Calculated properties

HSE06 ΔSCF gives a Hf atom (bonded to 5 O at 1.91 to 2.18 Å; 3.5 Å from the defect's centre; 2.8 Å into the amorphous Hf0.5Zr0.5O2 from the SiO2/Hf0.5Zr0.5O2 interface nearest the channel's lower face) at interstitial H (charge +1; 1.0 Å into the amorphous Hf0.5Zr0.5O2 from the SiO2/Hf0.5Zr0.5O2 interface nearest the channel's lower face) in a stack of Hf0.5Zr0.5O2/SiO2/(001) Si heterostructure (remark: atoms' shifts narrowly missed their lab check; one small model of the interface; a final state kept from drawing electrons into an empty level; the frozen core made Hf's shifts 21% too large in test molecules) a Hf 4f core-level shift with respect to the mean binding energy in the interior of a-Hf0.5Zr0.5O2 without the defect of 0.24 eV. HSE06 ΔSCF gives a Hf atom (bonded to 6 O at 2.00 to 2.37 Å; 2.3 Å from the defect's centre; 3.6 Å into the amorphous HfO2 from the interface) at an O vacancy with added 2 H (charge +4; 5.3 Å into the amorphous HfO2 from the interface) in a stack of amorphous HfO2 on an amorphous InGaZnO4 substrate (remark: atoms' shifts narrowly missed their lab check; one small model of the interface; includes a wider rearrangement of the stack; the passivant doesn't stay bonded at the defect; the frozen core made Hf's shifts 21% too large in test molecules) a XPS binding-energy shift of Hf 4f from the same atom's defect-free value of 0.39 eV.